Simulation summary

FeInBr3 in Pnma / r²SCAN+U+rVV10 / average volume per atom 27.4 Å³ per atom
Ba2 Cs1 F9 Li2 Mg1 in P6<sub>3</sub>/mmc, species: F2 / r2SCAN / F<sub>2</sub> release energy 11.58 eV per molecule / mass loss as F<sub>2</sub> in the first decomposition step 2.3 %
Li1 N2 Nb1 in Fdd2 / r2SCAN / net magnetization 0.00 μ_B/atom
Be7P2N8 in F-43m / PBE / average volume per atom 7.4 Å³ per atom